First-principles data

We ran SevenNet-0 (machine-learned potential) on rhombohedral Al3 Co3 Cu1 (space group R3m, rhombohedral) and found that its incompressibility is 129 GPa.

When rhombohedral In2 O6 Sn1 Sr1 (space group R$\bar{3}$, rhombohedral) (biaxially strained by -0.5% in the (0001) plane) is calculated with GGA-PBEsol, the V/N is 15.4 Å3/atom.

When tetragonal Ba1 Ni1 P2 V1 (space group I$\bar{4}$m2, tetragonal) (biaxially strained by -2% in the (001) plane) is calculated with GGA-PBEsol, the density of states N(E) averaged over approximately E$_{F}$ ± 0.2 eV is 0.538 states/eV per atom, the spin polarisation in the vicinity of the Fermi level is 47.96 %, the maximum site-projected spin moment is 0.898 Bohr magnetons, the E$_{MAE}$ (easy axis > 0) is -0.004 meV/atom, the K$_{u}$ is -0.035 MJ/m³ and the orbital contribution to the magnetic moment of the most magnetic element is -0.003 Bohr magnetons.

When tetragonal B2 Mg1 Ni2 (space group I4/mmm, tetragonal) is calculated with MACE-MPA-0 (machine-learned potential), the formation enthalpy is -0.27 eV/atom.

We ran r2SCAN meta-GGA on orthorhombic Bi1 In2 S4 (space group Imma, orthorhombic) (+4.5% uniaxial deformation along [010]) and found that its V/N is 26.0 Å3/atom.

We ran MACE-MPA-0 (machine-learned potential) on orthorhombic Fe8 Mn1 Pd1 Pt2 (space group Amm2, orthorhombic) (remark: not the ground state; without LO-TO splitting) and found that its highest optical phonon frequency at Γ is 221 cm-1.

When orthorhombic Ag5 Pt3 (space group Cmmm, orthorhombic) is calculated with EAM (force field), the incompressibility is 146 GPa.

We ran GGA-PBEsol on rhombohedral F2 H1 Li1 (space group R$\bar{3}$m, rhombohedral) (biaxially strained by +3% in the (11$\bar{2}$0) plane) (remark: without LO-TO splitting) and found that its highest optical phonon frequency at Γ is 1780 cm-1.

We ran DFT-LDA on trigonal Ba1 Pb2 Te3 (space group P$\bar{3}$m1, trigonal) (biaxially strained by +0.5% in the (0001) plane) and found that its electron band mass is 0.17 m₀.

When trigonal Au3 Ca2 In2 Pd1 (space group P3m1, trigonal) (biaxially strained by +2% in the (0001) plane) is calculated with HSE06 hybrid DFT, the density of states N(E) averaged over approximately E$_{F}$ ± 0.2 eV is 0.355 states/eV per atom.

When tetragonal Ba3 Cu2 O5 S2 Sc2 (space group I4/mmm, tetragonal) ((110) plane strained biaxially by +1%, remaining dimensions unchanged) is calculated with r2SCAN meta-GGA, the hole eff. mass (directional harmonic avg.) is 1.323 m₀, the elastic strain energy is 1.806 meV/atom and the mean in-plane normal stress in the tension-positive convention is 2.058 GPa.

We ran SevenNet-l3i5 (machine-learned potential) on Sr2PtO2F2 (space group I4/mmm) and found that its elastic constant C$_{44}$ is 32.30 GPa, its Hill-averaged Poisson ratio is 0.304, its aggregate compressional wave velocity V$_{P}$ is 4.764 km/s, its S-wave velocity of the polycrystalline material is 2.530 km/s and its θ$_{D}$^el is 336.4 K.

We ran EAM (force field) on Co3PtNi2 (space group I41/amd) and found that its incompressibility is 189 GPa.

When monoclinic As1 In1 Na1 (space group C2/m, monoclinic) is calculated with MACE-MPA-0 (machine-learned potential), the wavenumber of the lowest-lying optical phonon at the Brillouin zone centre (negative if imaginary) is 63.24 cm-1.

We ran rev-vdW-DF2 on hexagonal Mn1 S2 (space group P6$_{3}$mc, hexagonal) (90° spin spiral) and found that its total magnetic moment per atom is 0.00 μ_B/atom.

We ran r2SCAN+D3(BJ) on 3R-TaS$_{2}$ (uniaxially strained by +1% along [1$\bar{1}$00], zero transverse strain) and found that its mean NN distance is 2.468 Å, its d$_{min}$(S–first shell) is 2.467 Å and its distance from S to its farthest first-shell neighbor is 2.477 Å.

When trigonal Ba1 Pt1 S6 Te1 (space group P312, trigonal) is calculated with MACE-MPA-0 (machine-learned potential), the V/N is 27.6 Å3/atom.

When cubic Ir7 Zr1 (space group Fm$\bar{3}$m, cubic) is calculated with HSE06 hybrid DFT, the density of states N(E) averaged over approximately E$_{F}$ ± 0.2 eV is 0.429 states/eV per atom.

When trigonal Ce2 Cl2 Ge1 (space group P$\bar{3}$m1, trigonal) (P = 2 GPa) is calculated with r2SCAN+D3(BJ), the V/N is 26.4 Å3/atom.

When tetragonal Ag1 Cu1 F2 S2 Sr2 (space group P$\bar{4}$m2, tetragonal) is calculated with TASK (remark: doubtful), the hole eff. mass (directional harmonic avg.) is 1.393 m₀.

We ran r2SCAN meta-GGA on rhombohedral KNbO$_{3}$ (space group R3m, rhombohedral) (under +0.75% shear between [11$\bar{2}$0] and [1$\bar{1}$00]) (remark: doubtful) and found that its hole eff. mass (directional harmonic avg.) is 1.611 m₀.

When tetragonal Co2 Gd1 Ge2 (space group I4/mmm, tetragonal) is calculated with MS0, the calculated bandgap is 0.00 eV.

When NbPt2Se4Te2 (space group Cm) is calculated with r2SCAN+rVV10, the density of states N(E) averaged over approximately E$_{F}$ ± 0.2 eV is 0.463 states/eV per atom.

When tetragonal Nb1 W7 (space group P4/mmm, tetragonal) is calculated with HSE06 hybrid DFT, the density of states N(E) averaged over approximately E$_{F}$ ± 0.2 eV is 0.305 states/eV per atom.